{"formula": "PbMn2Br6", "sg": "C2/m, #12", "xc": "SevenNet-0+D3(BJ) (machine-learned potential)", "energy of formation [eV/atom]": -1.07}